Calculated properties

crystal, space group, case, functional, remark, electron effective mass [electron masses], lab value
B1 NaBr, -, -0.5% (110) biaxial strain, DFT (r2SCAN), -, 0.33, -
KCdP, P4/nmm, -, DFT (PBEsol), -, 0.11, -
spinel MgRh2O4, -, -, GLLB-SC, -, 0.76, -
NaLi3Te2, Pn-3m, -, DFT (PBEsol), -, 0.37, -
GeC, R-3m, [0001] axis strained uniaxially by +1.2%, PBE+D3, -, 0.30, -
Sr4TeS3, Pm-3m, -, WC, -, 0.38, -
CaSnN2, R-3m, -, DFT (PBEsol), doubtful: the gap is so narrow that the bands may be inverted, 0.22, -
InAl2As2Sb, I-4m2, -, DFT (PBE), -, 0.05, -
c-BP, -, -, WC, -, 0.31, "electron mass 0.67 m_e (zincblende, 300 K)"
HfSiC2, R3m, -2.4% (0001) biaxial strain, DFT (r2SCAN), doubtful, 0.63, -
AgScS2, R-3m, -, DFT (PBEsol), doubtful, 1.53, -
BeZn2S3, P3m1, +1% (10-10) biaxial strain, GLLB-SC, -, 0.24, -
B1 SrSe, -, [001] axis strained uniaxially by +0.75%, optB86b-vdW, doubtful, 0.39, -
rock salt CsI, -, -, DFT (r2SCAN), -, 0.35, "CsI (CsCl type, Pm-3m): electron mass 0.42 m_e (band mass, not polaron mass)"
NaCl-type CaTe, -, -, DFT-LDA, -, 0.30, -
ScAlN2, R3m, -, DFT (PBEsol), doubtful, 1.79, -